Task: estimate the PBE result for the (100) surface of tetragonal Pt2Si (9.8 Å thick film) (remark: doubtful).
Answer: density of states within about 0.2 eV of the Fermi energy 0.421 states/eV per atom

Task: estimate the PBEsol result for a (100) thin film of BiIn (thickness ~7 Å, Sb replacing the outermost Bi atoms).
Answer: density of states within about 0.2 eV of the Fermi energy 0.589 states/eV per atom

Q: What does r²SCAN give for the (010) surface of Hf2N5NbTi2 (space group Imm2) (6.6 Å thick film)?
A: The density of states within about 0.2 eV of the Fermi energy is 0.419 states/eV per atom.

Q: What does PBEsol give for the (10-10) surface of SeV (space group P6_3/mmc) (12.7 Å thick film)?
A: The density of states within about 0.2 eV of the Fermi energy is 1.060 states/eV per atom, the near-EF spin polarization is 51.31 % and the largest on-site spin moment is 1.750 μB.